Simulation summary

PET-MAD-S 1.6 (machine-learned potential) run on PtPd2Ga (Fmmm) finished: Debye characteristic temperature from elastic data = 264.1 K
r2SCAN run on BaCa2Pb (Cmcm) finished: Debye characteristic temperature from elastic data = 161.4 K
PBEsol run on Rb1 Rh1 Se2 (R3̄m) finished: Debye characteristic temperature from elastic data = 260.5 K
r2SCAN run on AlB2-type tungsten diboride finished: Debye characteristic temperature from elastic data = 571.1 K
MACE-MPA-0 (machine-learned potential) run on Cr1 Ge1 Rh2 (I4/mmm) finished: Debye characteristic temperature from elastic data = 390.8 K
r2SCAN run on Ba2 O1 S3 Sn1 (Immm) finished: Debye characteristic temperature from elastic data = 289.8 K
vdW-DF2 run on Rb1 Sb1 Te2 (R3m) finished: Debye characteristic temperature from elastic data = 158.1 K
PBEsol run on Ag1 O3 Se1 (P2₁/m) finished: Debye characteristic temperature from elastic data = 344.8 K
PBEsol run on Co1 Mo1 Pt1 (Cmmm) finished: Debye characteristic temperature from elastic data = 416.9 K
PBEsol run on O6 Ra1 Sb2 (P3̄1m) finished: Debye characteristic temperature from elastic data = 329.7 K
r2SCAN run on Hf1 Ir1 Ni1 (Cmcm) finished: Debye characteristic temperature from elastic data = 289.2 K
r2SCAN run on B4 Cr2 Mg1 V1 (Pmmm) finished: Debye characteristic temperature from elastic data = 926.6 K
PET-MAD-S 1.6 (machine-learned potential) run on InGa4AlN6 (Pmm2) finished: Debye characteristic temperature from elastic data = 600.9 K
PBEsol run on MgIn2SiO6 (R-3), on the lattice of MgY2SiO6 finished: Debye characteristic temperature from elastic data = 575.1 K
r2SCAN run on Pb1 S1 Sr1 Te1 (R3m) finished: Debye characteristic temperature from elastic data = 211.7 K
LDA run on K1 S2 Sc1 (P6₃/mmc) finished: Debye characteristic temperature from elastic data = 423.4 K
PBEsol run on ScSi2 (Cmcm) finished: Debye characteristic temperature from elastic data = 631.0 K
PBEsol run on Be2 Bi1 P3 Sn2 (C2) finished: Debye characteristic temperature from elastic data = 331.1 K
PET-OMat-S (machine-learned potential) run on La1 Mn2 N1 Si2 (Cmmm) finished: Debye characteristic temperature from elastic data = 555.0 K
r2SCAN run on aluminium telluride (I4₁md) finished: Debye characteristic temperature from elastic data = 180.3 K
PBEsol run on Al2 Mo1 Ti3 (Cmmm) finished: Debye characteristic temperature from elastic data = 456.6 K
PBEsol run on ordered Si₀.₁₂₅Ge₀.₈₇₅ (P4̄m2) finished: Debye characteristic temperature from elastic data = 372.5 K
HSE06 run on Ba2Cu2Cd2S5 (C2/m) finished: Debye characteristic temperature from elastic data = 243.1 K
vdW-DF-cx run on B2 iron rhodium (Pm3̄m) finished: Debye characteristic temperature from elastic data = 395.8 K